Computed values

Within PBEsol, a film with its surfaces parallel to the (110) planes of HfNiSi (about 10 Å thick (on the ordered crystal's own axes), with Pd for the outermost Hf) is found to have a mean distance to the nearest neighbour of 2.376 Å, a height between the outermost atoms of 8.718 Å and a distance from a replaced site to the nearest atom of the rest of the film of 2.388 Å.

A film with its surfaces parallel to the (010) planes of Pd3P (about 7 Å thick, with Pt for the outermost Pd) was studied in PBEsol, where its mean distance to the nearest neighbour equals 2.242 Å, its height between the outermost atoms equals 5.488 Å and its distance from a replaced site to the nearest atom of the rest of the film equals 2.231 Å.

Within PBE+D3(BJ), a 2D slab of Bi2Te3-type In2Te3 (3 layers) is found to have a mean distance to the nearest neighbour of 2.940 Å, a height between the outermost atoms of 25.79 Å and a mean spacing of the layers of 9.442 Å.

the In2AlAs3 (100) surface in I-4m2 (4.3 Å film) was studied in PBE, where its mean distance to the nearest neighbour equals 2.534 Å, its distance between the film's outermost nuclei equals 2.843 Å and its shortest distance between two atoms equals 2.418 Å.